Calculated properties

Crystal & System & Functional & Remark & Initial-state O 1s binding energy relative to the average for oxygen in the defect-free film [eV] & Initial-state O 1s core-level shift (CLS) from the same atom's binding energy in the pristine structure [eV] \\
\hline
a-InGaZnO$_4$ at a low density of 5.24 g/cm³ & O atom (bonded to 2 Ga and 1 Zn; 3.22 Å from the defect) at an O vacancy (charge 0; the missing O was bonded to 1 Ga and 2 Zn; nearest metals Zn at 1.4 Å, Zn at 1.6 Å, Ga at 1.6 Å, Zn at 3.5 Å and Ga at 3.6 Å) & r2SCAN & not checked against measurements; a learned potential made the glass; with the core hole its sign may differ & -0.15 & 0.07 \\
amorphous In-Zn oxide (In:Zn = 1:3) & O atom (bonded to 2 In and 2 Zn; 3.69 Å from the defect) at an O vacancy holding one H (charge +1; as H on metal; the missing O was bonded to 4 Zn; nearest metals Zn at 1.7 Å, Zn at 2.0 Å, Zn at 2.4 Å, Zn at 2.6 Å and Zn at 3.4 Å) & r2SCAN & not checked against measurements; a learned potential made the glass; includes a lasting rearrangement of the glass; without the cell's charged background, about 0.2 eV higher per unit of positive charge; with the core hole its sign may differ & -0.14 & -0.12 \\
amorphous In-Ga-Zn-O (In:Ga:Zn = 2:1:2) & O atom (bonded to 1 Ga and 3 Zn; 2.88 Å from the defect) at an O vacancy holding one H (charge -1; as H on metal; the missing O was bonded to 1 In, 1 Ga and 2 Zn; nearest metals Ga at 1.5 Å, In at 1.9 Å, Zn at 2.2 Å, In at 3.0 Å and In at 3.6 Å) & r2SCAN & not checked against measurements; a learned potential made the glass; metals trap two of the electrons, and in HSE06 such forms are almost never as stable as charge +1; without the cell's charged background, about 0.2 eV higher per unit of positive charge; with the core hole its sign may differ & 0.34 & 0.11 \\
amorphous In-Ga-Zn-O (In:Ga:Zn = 5:1:6) & O atom (bonded to 2 In and 2 Zn; 3.09 Å from the defect) at an O vacancy (charge 0; the missing O was bonded to 2 In and 2 Zn; nearest metals Zn at 2.1 Å, In at 2.3 Å, Zn at 2.3 Å, In at 2.5 Å and Zn at 2.9 Å) & r2SCAN & not checked against measurements; a learned potential made the glass; it may ionize in a larger cell; with the core hole its sign may differ & 0.32 & 0.25 \\